DFT results

We ran PBE0-D3(BJ)/SMD//B3LYP-D4 on the oxidation of the Si-Ge bond in the SiGe cluster model SiH$_2$(OH)-Ge(GeH$_3$)$_3$ by aqueous peracetic acid (microsolvated by 3 additional H2O, c(etchant) = 1 mol/L, oxidation in multiple steps) (remark: this method missed its lab check; the change with temperature is unreliable; ωB97M-V's barriers for Ge and SiGe are far above those from measured etch rates) and found that its log10 of the Eyring rate per bond in s⁻¹ (80 °C, 1 mol/L of etchant) is 1.7.
When aqueous Ge-O scission with HF$_2$⁻ as the etching species (Ge(OH)$_3$-OGeH$_3$ cluster for GeO$_2$) (plus 3 explicit H2O, etchant conc. 1 M, proceeding associatively) is calculated with PBE0-D3(BJ)/SMD//B3LYP-D4 (remark: this method missed its lab check; the change with temperature is unreliable), the log10 of the Eyring rate per bond in s⁻¹ (80 °C, 1 mol/L of etchant) is 4.9.